Simulation summary

cleavage of surface-bound NO into adsorbed N and O atoms on the Ru/Si-terminated (110) facet of RuSi (isostructural with CsCl)
functional: rev-vdW-DF2
N-O distance in the transition state (breaking bond): 1.70 Å
magnitude of the transition state's imaginary frequency (rigid slab): 310 cm-1
net Bader charge on the adsorbate in the transition state: -2.00 e
zero-point correction to the forward barrier: -0.07 eV

NO* + * → N* + O* on Si-terminated CoSi2(111), with * a surface site
functional: rev-vdW-DF2
N-O distance in the transition state (breaking bond): 1.69 Å
magnitude of the transition state's imaginary frequency (rigid slab): 355 cm-1
net Bader charge on the adsorbate in the transition state: -1.94 e
zero-point correction to the forward barrier: -0.05 eV